Calculated properties

Formula	System	Functional	Remark	Quadrupole coupling C_Q of ¹¹⁵In [MHz]
InGaZnO$_4$ (amorphous, quench rate = 270 K/ps)	In atom (bonded to 5 O; 3.92 Å from the defect) at an O vacancy (charge +2; the missing O was bonded to 2 In and 2 Zn; nearest metals In at 2.2 Å, In at 2.4 Å, Zn at 2.7 Å, Zn at 2.9 Å and Zn at 3.1 Å)	LAK on r2SCAN geometries	such values missed their lab check, which had only other elements; a learned potential made the glass	219